Simulation summary

Formula	Symmetry	System	Method	Remark	Mean electron mass [m_e]
In2BrI	Amm2	-	rVV10	-	0.21
HfZrSiGeO8	I-4	-	GGA-PBEsol	-	1.46
Ti4PdPt3Sn2Si2	Cmm2	-	r²SCAN	-	1.84
antifluorite Rb2S	Fm-3m	-	optB88-vdW	-	0.32
ZrSiN2O	Cm	-	mBJ	-	1.92
Ge2SSe	P2_1/m	-	rev-vdW-DF2	-	0.25
SnSSe	P3m1	-	DFT-LDA	-	0.28
MnZnCl4	C2/m	-	vdW-DF	doubtful	2.47
YInGe2O7	C2	-	GGA-PBE	-	0.34
WTeMo2O12	I4mm	-	GGA-PBE	doubtful	0.56
InGaSeTe	R3m	-	PBE+D3(BJ)	-	0.07
HfGe2Si3N8	Pm	-	GGA-PBEsol	-	0.58
MgCdZn6O8	Pm	-	AM05	-	0.17
PbV2O6	C2/m	free-standing 2D crystal, thickness 1 layer	rev-vdW-DF2	doubtful	6.28
Mg2Cd2S2TeSe	Pm	-	PW91	-	0.17
BaPbSSe	R3m	-	GGA-PBEsol	-	0.25
spinel MgIn2O4	Fd-3m	-	r²SCAN	-	0.27
Ti2Si2N4SO	Cm	-	GGA-PBE	doubtful	2.59
Al4TeSSe2	P3m1	-	r²SCAN+D4	-	0.48
Ge2SnN4	P21/m	-	GGA-PBEsol	-	0.17
Sn2Ge2SeS2Te	Pm	-	rSCAN	-	0.54
WMoS2Se2	Cm	free-standing 2D crystal, 2L	PBE+D3(BJ)	doubtful	1.19
Mg2SiGeO6	R3	-	revPBE+D3	-	0.41
CaZn3F8	Pm-3m	-	PBE+D3(BJ)	-	0.44
Ca3AsPO8	R3m	-	PBE+D3(BJ)	-	0.52
Ge4STeSe2	Pm	-	rVV10	-	0.24
BaSrZrTiO6	F-43m	-	r²SCAN	-	0.65
K4SeTe	R-3m	-	GGA-PBEsol	-	0.31
Mg2CdZnO4	P4mm	-	GGA-PBE	-	0.25
Cs2PbSnBr2Cl4	I4/mmm	-	r²SCAN	-	0.19
TiSiO4	F-43m	-	GGA-PBEsol	doubtful	3.58
3R-MoS2	-	free-standing 2D crystal, 2L	non-SCC DFTB+LJ (tight binding)	-	0.60